{"formula": "Cs5CoCl4F4", "sg": "No. 123", "xc": "r2SCAN+U", "calculated smallest direct gap [eV]": 0.81}
{"formula": "ZnMnF6", "sg": "No. 148", "xc": "DFT (r2SCAN)", "theoretical density [g/cm^3]": 4.16, "energy relative to competing phases [meV atom⁻¹]": -84, "E_coh [eV atom⁻¹]": 3.90}
{"formula": "BaPbLaFeO6", "sg": "No. 1", "xc": "r2SCAN+U", "calculated E_gap [eV]": 1.49}
{"formula": "CrO2", "sg": "No. 12", "xc": "r2SCANh", "theoretical density [g/cm^3]": 4.83, "experimental value": "CrO2 (P42/mnm): density 4.8 g/cm³ (powder)"}